First-principles data

compound  symmetry  case  method  remark  result
gas-phase electron-impact dissociative ionization BaBr + e⁻ → Ba⁺ + Br + 2e⁻  -  -  B2GP-PLYP-D3(BJ)//ωB97X-D3(BJ)  not checked against measurements  thermochemical onset at 0 K 9.30 eV
reaction tmeda* → CH3N(CH3)CH2CHN(CH3)CH3* + H* on Co(0001)  -  tmeda: tetramethylethylenediamine  harmonic transition-state theory on optB88-vdW//rev-vdW-DF2  the same calculation in rev-vdW-DF2 missed its lab check on barriers  lg(k_fwd/s⁻¹) at 200 °C 8.1; lg(k_fwd/s⁻¹) at 300 °C 9.1; lg(k_fwd/s⁻¹) at 400 °C 9.9; log10 of the reverse rate constant in s⁻¹ at 300 °C, per site at unit coverages 7.1; log₁₀ of the surface reaction probability per collision from the gas phase at 300 °C 0.0
monoclinic hafnia  P2_1/c  Ru_i, spin-polarized, total moment 0 μB at charge state 0 and 1 μB at charge state -1, not the lowest-energy structure but a metastable one at charge state -1  r2SCAN  one charge is never the lowest (negative U); from an extrapolated curve; such values missed their lab check  E(q = -1, R_eq of q = 0) − E(q = -1, R_eq of q = -1) 0.44 eV; S_HR in charge state -1, from the geometry of charge state 0 17
gaseous PH2(OMe)  -  name: methoxyphosphine  ωB97M-V//ωB97X-D3(BJ)  not checked against measurements  VIE 10.03 eV; adiabatic ionization potential 8.90 eV
wurtzite Al0.67Sc0.33N with Hf on 12.5% of the cation sites and compensating vacancies on 4.17% of the cation sites  -  stress-free, one quasi-random Al24Sc16Hf6N48 cell  r2SCAN+rVV10  -  average effective coordination number of N 3.7; d_mean(N), bond length 1.980 Å
β-Si3N4(0001) slab carrying 6.0 OH and 6.0 NH surface groups per nm²  -  reaction Ru(chd)(CO)3 → Ru(chd)(CO)2* + CO (Ru(chd)(CO)3 = tricarbonyl(1,3-cyclohexadiene)ruthenium), simulation cell cross-section 1.50 nm²  r2SCAN+rVV10  the slab has a lower form  Ru–O separation at the saddle point for the bond that forms 2.67 Å; Ru–C separation at the saddle point for the bond that breaks 2.65 Å; lower limit of the transition-state imaginary frequency 90 cm^-1; ZPE correction to the transition-state energy, relative to the separated reactants -0.03 eV
amorphous InGaZnO4 with a surface OH density of 6.9 nm⁻²  -  reaction O-GaCl2* + H2O → O-GaCl(OH)* + HCl (co-reactant's ligand exchange; following O-H* + GaCl3 → O-GaCl2* + HCl; the grafted Ga is bonded to one O and one OH of the surface), slab area 1.16 nm² per cell  HSE06-D3(BJ)//r2SCAN+rVV10  r2SCAN+rVV10 missed its lab check on barriers; one patch of a glass that a learned potential made; the barrier may be largely the molecule's release from another site  activation energy E_a measured from the adsorbed state 1.18 eV; barrier height measured from the separated reactants 0.34 eV; reverse energy barrier from the product state before desorption 0.03 eV; effective barrier with desorption included (largest climb from any state to a later one along the reaction path) 1.62 eV
NbIr  Pmma  -  r2SCAN + spin-orbit coupling  not checked against measurements; the lattice has imaginary phonons at 295 K in one or more functionals  S_F, summed over both spins 35.1 Å⁻²; v_F (Fermi-surface average) 4.90 ×10⁵ m/s; density of states at the Fermi level 0.794 states/(eV atom)
the gas-phase dissociative ionization e⁻ + Al(iPr)Cl → AlCl + iPr⁺ + 2 e⁻  -  -  B2GP-PLYP-D3(BJ)//ωB97X-D3(BJ)  not checked against measurements  thermochemical onset at 0 K 8.39 eV
amorphous SiO2 with 4.1 OH/nm²  -  reaction C5H13O2Si* + H2 → C5H14O2Si + H* at a full inhibitor layer of trimethoxy(propyl)silane (bound by Si(nPr)(OMe)3 + H* → SiC5H13O2* + CH4O; 2.8 per nm²), simulation cell cross-section 1.45 nm²  r2SCAN+rVV10  one patch of a glass that a learned potential made; the slab has a lower form  Si–H separation at the saddle point for the bond that forms 1.66 Å; H–O separation at the saddle point for the bond that forms 1.09 Å; interatomic H–H distance at the TS for a bond that breaks 1.19 Å; Si–O separation at the saddle point for the bond that breaks 1.91 Å; lower limit of the transition-state imaginary frequency 919 cm^-1; ZPE correction to the transition-state energy, relative to the separated reactants 0.14 eV
amorphous mixed oxide of indium, gallium and zinc in the atomic proportions 2:3:1  -  Zn atom (bonded to 5 O; to 4 O without the defect; 3.56 Å from the defect) at interstitial H (charge -1; as a hydroxyl; nearest metals Ga at 2.4 Å, In at 2.6 Å, Ga at 2.6 Å, In at 3.0 Å and Zn at 3.1 Å)  r2SCAN  such values missed their lab check; a learned potential made the glass; metals trap two of the electrons, and in HSE06 such forms are almost never as stable as charge +1  ⁶⁷Zn NMR quadrupolar coupling parameter C_Q 14.5 MHz; electric field gradient asymmetry parameter 0.39
the gas-phase dissociation V(NEtMe)3⁺ (rearranged) → V(NEtMe)2⁺ + NEtMe  -  -  ωB97M-V//ωB97X-D3(BJ)  not checked against measurements  E_diss at 0 K 2.93 eV